tetragonal Bi4Ag3PdBa2 (space group P-4m2, no. 115) | EV93 | mean density of states in a window of roughly ±0.4 eV centred on EF 0.428 states/eV per atom
orthorhombic InBr (space group Cmcm, no. 63), Zn-for-In substitution (ZnIn), 1 in 12 | PBEsol+D3 | theoretical HOMO-LUMO energy gap ΔEHL 0.000 eV
full-Heusler GaMnCo2 | DFT-r2SCAN | mean density of states in a window of roughly ±0.4 eV centred on EF 0.785 states/eV per atom | spin polarisation near the Fermi level 10.19 % | maximum atom-resolved spin moment 3.003 μ_B; vs observed: ordered moment = 3 μB (L21, for Mn)
rhombohedral Au7K4Ge2 (space group R-3m, no. 166), Ga-for-Ge substitution (GaGe), 1 in 4 | BLYP (remark: doubtful: it includes the strain energy of another functional's geometry) | substitution energy E_sub -0.31 eV
hexagonal AuMn2C (space group P6_3/mmc, no. 194), neutral N interstitial defect (N_i), 32-atom cell | r²SCAN+rVV10 | mean density of states in a window of roughly ±0.4 eV centred on EF 0.360 states/eV per atom | spin polarisation near the Fermi level -35.38 % | total spin magnetic moment of the cell 42.43 μ_B | maximum atom-resolved spin moment 2.838 μ_B
tetragonal CuZrSi2 (space group P4/nmm, no. 129), neutral Zr-site vacancy (VZr), 32-atom cell, from the pure elements | DFT-r2SCAN | ΔEf 5.06 eV
trigonal ordered Mg0.25Cd0.75Se0.75Te0.25 (space group P3m1, no. 156), Br-for-Se substitution (BrSe) (site 3 of 3), 1 in 12 | PET-OMAD-S (machine-learned potential) | substitution energy E_sub 0.22 eV
hexagonal Al2AgPtTi2 (11-20) surface (space group P-6m2, no. 187), 6.6 Å film | HSE03 | theoretical band gap 0.00 eV
tetragonal Ni3RuTi4 (space group P4/mmm, no. 123), Co-for-Ru substitution (CoRu), 1 in 4 | SOGGA | mean density of states in a window of roughly ±0.4 eV centred on EF 1.235 states/eV per atom
monoclinic Hf2Y2N3 (0 1 0) surface (space group C2/m, no. 12), 8.4 Å film | PET-OMAD-S (machine-learned potential) | surface energy σ 1.82 J/m²
monoclinic Ti2CuO5 (space group C2/c, no. 15), neutral O-site vacancy (VO) (3-fold site), 32-atom cell | DFT-HSE06 (remark: doubtful: the result may owe much to the strain of another method's geometry) | theoretical largest energy gap near the Fermi level 0.825 eV | theoretical HOMO-LUMO energy gap ΔEHL 0.825 eV
tetragonal AgAuIn3Ni (space group I4/mmm, no. 139) | DFT-r2SCAN | formation enthalpy -0.01 eV per atom
orthorhombic Gd2B3C2 (space group Cmmm, no. 65) | DFT-HSE06 | theoretical band gap 0.00 eV
SrAg2GaSi (space group I4mm), (100) surface, 8.9 Å film | SOGGA | mean density of states in a window of roughly ±0.2 eV centred on EF 0.364 states/eV per atom
monoclinic BiAgBaS3 (0 1 0) surface (space group P2_1/m, no. 11), 8.2 Å film | DFT-HSE06 | theoretical band gap 2.43 eV
Rh2Co12NiPt (space group I4/mmm) | DFT-PBEsol | mean density of states in a window of roughly ±0.4 eV centred on EF 1.264 states/eV per atom | spin polarisation near the Fermi level -43.23 % | maximum atom-resolved spin moment 1.661 μ_B | energy of mixing ΔE_mix (reference states: RhCo6Pt and RhCo6Ni, both in space group P4/mmm) 3.029 meV atom⁻¹
monoclinic VMo3S7Te (space group Pm, no. 6), Br-for-S substitution (Br_S) (site 7 of 7), 1 in 14 | r²SCAN+D3(BJ) | lattice parameter a 5.571 Å | lattice parameter b 3.222 Å | unit-cell parameter c 12.59 Å | ⟨d⟩ from the doped site to its 3 NNs 2.576 Å | change in cell volume per atom 1.783 %
monoclinic Ti4C2SnPb (space group P2/m, no. 10) | HSE12s | theoretical band gap 0.00 eV
β-CdUO4 (0 1 0) surface, 14.1 Å film | HSEsol | E_vac − E_VBM 7.85 eV
monoclinic In2SbSe (space group C2/m, no. 12) | HSE12s+SOC | mean density of states in a window of roughly ±0.4 eV centred on EF 0.268 states/eV per atom
tetragonal PdCs3H5 (space group P4/mbm, no. 127), neutral Pd-site vacancy (VPd), 36-atom cell | r²SCAN+rVV10 | total spin magnetic moment of the cell 0.000 μ_B | maximum atom-resolved spin moment 0.000 μ_B
Ca3W2N6, (101) film, about 8 Å thick (on the ordered crystal's own axes) | DFT-PBEsol | E_vac − E_VBM 4.38 eV
AsS (space group P212121) | optB88-vdW | theoretical largest energy gap near the Fermi level 1.660 eV | theoretical HOMO-LUMO energy gap ΔEHL 1.660 eV; vs observed: AsS (realgar, P21/c): band gap = 2.5 eV
monoclinic Ni3PdCo4 (0 1 0) surface (space group C2/m, no. 12), 6.3 Å film | DFT-PBEsol | electron work function 4.58 eV
CuSrO2, slab cut parallel to the (100) plane, about 9 Å thick, with Co for the outermost Cu | DFT-r2SCAN | mean density of states in a window of roughly ±0.2 eV centred on EF 0.249 states/eV per atom | maximum atom-resolved spin moment 2.038 μ_B
orthorhombic Al4Np (1 0 0) surface (space group Imma, no. 74), 6.6 Å film | DFT-PBEsol (remark: not the ground state; doubtful) | mean density of states in a window of roughly ±0.2 eV centred on EF 1.883 states/eV per atom | spin polarisation near the Fermi level 70.99 %
rhombohedral CuGeAsSe (space group R3m, no. 160), neutral Cu antisite on the As site (CuAs), 28-atom cell, from the pure elements | DFT (LDA) (remark: doubtful: it includes the strain energy of another functional's geometry) | ΔEf 1.14 eV
tetragonal MnSr2AsO6 (space group I4/m, no. 87), neutral Mn-site vacancy (VMn), 40-atom cell | DFT-PBEsol | total spin magnetic moment of the cell 9 μ_B | maximum atom-resolved spin moment 2.489 μ_B
tetragonal Ni2UP2 (space group I4/mmm, no. 139), Cu-for-Ni substitution (CuNi), 1 in 10 | DFT-PBEsol | lattice parameter a 3.690 Å | unit-cell parameter c 10.02 Å | ⟨d⟩ from the doped site to its 4 NNs 2.302 Å | change in cell volume per atom 0.649 %
monoclinic double perovskite MoCaSr2O6, Ta-for-Mo substitution (TaMo), 1 in 4 | DFT-r2SCAN | lattice parameter a 5.761 Å | lattice parameter b 5.902 Å | unit-cell parameter c 10.02 Å | ⟨d⟩ from the doped site to its 6 NNs 1.985 Å | change in cell volume per atom 1.031 %
Au5Ag4 (space group I4/mmm), neutral Ag interstitial, 27-atom cell, Au-rich | TM (remark: doubtful: it includes the strain energy of another functional's geometry) | ΔEf 4.94 eV
tetragonal Ti2PbSnO6 (space group I4mm, no. 107) | WC | hole effective mass mh* harmonically averaged over directions 0.677 m_0